{"formula": "surface reaction Ta(NH)Cl(a) → TaNCl(a) + H(a) on the N termination of ε-TaN(10-11)", "xc": "harmonic transition-state theory on RPBE//rev-vdW-DF2", "log10 k_fwd (s⁻¹) at 200 °C": 4.2, "log10 k_fwd (s⁻¹) at 300 °C": 5.7, "log10 k_fwd (s⁻¹) at 400 °C": 6.8, "lg(k_rev/s⁻¹) at 300 °C, site-normalised, unit coverages": 0.5}
{"formula": "the reaction Al(CH3CH(CH2)CH3)(acac)* → Al(acac)* + CH3CH(CH2)CH3* on Al-terminated RuAl(100)", "case": "acac: acetylacetonate", "xc": "harmonic transition-state theory on r2SCAN+rVV10//rev-vdW-DF2", "remark": "the same calculation in rev-vdW-DF2 missed its lab check on barriers", "log10 k_fwd (s⁻¹) at 200 °C": 0.5, "log10 k_fwd (s⁻¹) at 300 °C": 2.6, "log10 k_fwd (s⁻¹) at 400 °C": 4.1, "lg(k_rev/s⁻¹) at 300 °C, site-normalised, unit coverages": 11.9}
{"formula": "the reaction AlH(Me-amd)* → AlH* + Me-amd* on Al/Ni-terminated NiAl(110)", "case": "Me-amd: N,N'-dimethylacetamidinate", "xc": "harmonic transition-state theory on optB88-vdW//rev-vdW-DF2", "remark": "the same calculation in rev-vdW-DF2 missed its lab check on barriers; the saddle has no imaginary mode on a rigid slab", "log10 k_fwd (s⁻¹) at 200 °C": -4.6, "log10 k_fwd (s⁻¹) at 300 °C": -2.1, "log10 k_fwd (s⁻¹) at 400 °C": -0.4, "lg(k_rev/s⁻¹) at 300 °C, site-normalised, unit coverages": 4.3}
{"formula": "SiBr₃_ad → SiBr₂_ad + Br_ad on TiSi₂(021) (C49 phase, Si termination, axes b > c > a)", "xc": "harmonic transition-state theory on RPBE//rev-vdW-DF2", "remark": "the saddle is mainly another motion than the bond's breaking", "log10 k_fwd (s⁻¹) at 200 °C": 8.6, "log10 k_fwd (s⁻¹) at 300 °C": 9.2, "log10 k_fwd (s⁻¹) at 400 °C": 9.7, "lg(k_rev/s⁻¹) at 300 °C, site-normalised, unit coverages": 3.6}
{"formula": "bond-breaking step MoCl₄* → MoCl₃* + Cl* on boron-precovered molybdenum (110), 23.2 B nm⁻²", "case": "1.12 nm² cell", "xc": "harmonic transition-state theory on optB88-vdW//rev-vdW-DF2", "remark": "the same calculation in rev-vdW-DF2 missed its lab check on clean surfaces' barriers; an adsorbed state may be short-lived; the barrier may be too low, as DFT didn't follow the whole path; may be too fast, as any rise to the separated fragments isn't counted", "log10 k_fwd (s⁻¹) at 200 °C": 5.2, "log10 k_fwd (s⁻¹) at 300 °C": 6.7, "log10 k_fwd (s⁻¹) at 400 °C": 7.6}
{"formula": "H* + TaBr₅* → HBr* + TaBr₄* on Al-terminated Al₃Ta(110)", "xc": "harmonic transition-state theory on rev-vdW-DF2", "remark": "this method missed its lab check on barriers; close to its periodic image, so may depend on the cell's size; probably too high; only an estimate, as no saddle converged", "log₁₀(k_1/s⁻¹), forward step, per site with θ = 1 for each adsorbed reactant, T = 200 °C": 10.8, "log₁₀(k_1/s⁻¹), forward step, per site with θ = 1 for each adsorbed reactant, T = 300 °C": 11.5, "log₁₀(k_1/s⁻¹), forward step, per site with θ = 1 for each adsorbed reactant, T = 400 °C": 12.0, "lg(k_rev/s⁻¹) at 300 °C, site-normalised, unit coverages": 11.7}
{"formula": "SiClI_ads → SiCl_ads + I_ads on silicon-terminated Mo₃Si(110)", "xc": "harmonic transition-state theory on optB88-vdW//rev-vdW-DF2", "remark": "the same calculation in rev-vdW-DF2 missed its lab check on barriers", "log10 k_fwd (s⁻¹) at 200 °C": 11.1, "log10 k_fwd (s⁻¹) at 300 °C": 11.4, "log10 k_fwd (s⁻¹) at 400 °C": 11.6, "lg(k_rev/s⁻¹) at 300 °C, site-normalised, unit coverages": 10.4}
{"formula": "reaction Ti(N(CH3)2)2(NH)Cl* → Ti(N(CH3)2)2(NH)* + Cl* on N/Ti-terminated TiN(100)", "xc": "harmonic transition-state theory on rev-vdW-DF2", "remark": "this method missed its lab check on barriers", "log10 k_fwd (s⁻¹) at 200 °C": 2.2, "log10 k_fwd (s⁻¹) at 300 °C": 4.2, "log10 k_fwd (s⁻¹) at 400 °C": 5.6, "lg(k_rev/s⁻¹) at 300 °C, site-normalised, unit coverages": 9.6}